DFT results

formula & symmetry & case & functional & remark & result \\
\hline
magnesium oxide & - & osmium replacing magnesium (OsMg), charge 0, atom: Mg with 6 O at 2.10 to 2.11 Å, 3.0 Å from the defect & r2SCAN ΔSCF & such values missed their lab check, which had only other elements; the frozen core may make Mg's shifts 10 to 20% too large & ΔE$_{B}$(Mg 2p) relative to the perfect crystal 0.04 eV; Mg 2p initial-state CLS vs. defect-free bulk 0.06 eV; final-state term of the Mg 2p CLS (referenced to the defect-free bulk) -0.02 eV \\
quartz (silica) & P3$_{2}$21 & zirconium replacing silicon adjacent to magnesium replacing silicon (ZrSi–MgSi), charge -2, atom: Mg with 4 O at 1.87 to 1.92 Å, part of the defect & HSE06 ΔSCF on r2SCAN geometries & such values missed their lab check, which had only other elements; the frozen core may make Mg's shifts 10 to 20% too large & Mg 2p core-level binding energy shift relative to substitutional Mg on the Si site in charge state -2 0.14 eV \\
h-BN & P63/mmc & C on N's site next to Mg on B's site, at the measured lattice, charge 0, atom: Mg with 3 N at 1.94 to 2.14 Å and 1 C at 2.11 Å, part of the defect & r2SCAN ΔSCF & such values missed their lab check, which had only other elements; the frozen core may make Mg's shifts 10 to 20% too large & Mg 2p core-level binding energy shift relative to substitutional Mg on the B site in charge state -1 2.33 eV; initial-state contribution to the Mg 2p core-level shift relative to substitutional Mg on the B site in charge state -1 2.51 eV; core-hole screening contribution to the Mg 2p binding-energy shift with respect to substitutional Mg_B with charge -1 -0.18 eV \\
4H-silicon carbide & P6$_{3}$mc & magnesium replacing silicon adjacent to arsenic replacing silicon (MgSi–AsSi), 4H polytype, charge -1, on the Si site with 4 C at 1.88 to 1.89 Å, atom: Mg with 4 C at 2.07 to 2.09 Å, part of the defect & HSE06 ΔSCF on r2SCAN geometries & such values missed their lab check, which had only other elements; the frozen core may make Mg's shifts 10 to 20% too large & Mg 2p core-level binding energy shift relative to substitutional Mg on the Si site in charge state -2 0.42 eV \\
monoclinic ZrO2 & P21/c & Mg on Zr's site next to a vacancy of O, charge -2, on the O site with 4 Zr at 2.15 to 2.27 Å, atom: Mg with 6 O at 2.02 to 2.43 Å, part of the defect & HSE06 ΔSCF on r2SCAN geometries & such values missed their lab check, which had only other elements; the frozen core may make Mg's shifts 10 to 20% too large & Mg 2p core-level binding energy shift relative to substitutional Mg on the Zr site in charge state -2 -0.17 eV \\
gallium arsenide & - & magnesium replacing gallium adjacent to antisite arsenic on the gallium sublattice (MgGa–AsGa), charge -1, atom: Mg with 4 As at 2.53 to 2.55 Å, part of the defect & HSE06 ΔSCF on r2SCAN geometries & such values missed their lab check, which had only other elements; one k-point can split like atoms by about 0.3 eV; the frozen core may make Mg's shifts 10 to 20% too large & Mg 2p core-level binding energy shift relative to substitutional Mg on the Ga site in charge state -1 0.12 eV \\
zinc-blende GaP & F-43m & Mg on Ga's site next to a vacancy of P, charge 0, atom: Mg with 3 P at 2.49 to 2.51 Å, part of the defect & HSE06 ΔSCF on r2SCAN geometries & such values missed their lab check, which had only other elements; one k-point can split like atoms by about 0.3 eV; the frozen core may make Mg's shifts 10 to 20% too large & Mg 2p core-level binding energy shift relative to substitutional Mg on the Ga site in charge state -1 1.18 eV \\
baddeleyite-type hafnium oxide & - & copper interstitial adjacent to magnesium replacing hafnium (Cu$_{\mathrm{i}}$–Mg$_{\mathrm{Hf}}$), charge -3, atom: Mg with 7 O at 2.08 to 2.55 Å and 1 Cu at 2.53 Å, part of the defect & PBEsol ΔSCF on r2SCAN geometries & such values missed their lab check, which had only other elements; the frozen core may make Mg's shifts 10 to 20% too large & Mg 2p core-level binding energy shift relative to substitutional Mg on the Hf site in charge state -2 -0.04 eV \\
rutile titanium dioxide & - & missing oxygen atom adjacent to magnesium replacing titanium (VO–MgTi), charge 0, atom: Mg with 5 O at 1.94 to 2.03 Å, part of the defect & r2SCAN ΔSCF & such values missed their lab check, which had only other elements; the frozen core may make Mg's shifts 10 to 20% too large & Mg 2p core-level binding energy shift relative to substitutional Mg on the Ti site in charge state -2 0.33 eV; initial-state contribution to the Mg 2p core-level shift relative to substitutional Mg on the Ti site in charge state -2 0.32 eV; core-hole screening contribution to the Mg 2p binding-energy shift with respect to substitutional Mg_Ti with charge -2 0.01 eV \\